Calculated properties

* GaInSSe, free-standing 2D crystal, in-plane ε<sub>xx</sub> = ε<sub>yy</sub> = +1.5%: DFT-LDA ionisation energy 5.68 eV
* BiGeScTe<sub>4</sub>, free-standing 2D crystal, in-plane ε<sub>xx</sub> = ε<sub>yy</sub> = +1.5%: DFT (PBEsol) (remark: doubtful) ionisation energy 5.76 eV
* Ge<sub>2</sub>SeTe, free-standing 2D crystal, +3% uniaxial strain along the shortest lattice vector: MS0 ionisation energy 4.38 eV
* ClCrO, free-standing 2D crystal, -1% in-plane uniaxial strain perpendicular to the shortest lattice vector: DFT (r2SCAN) ionisation energy 6.42 eV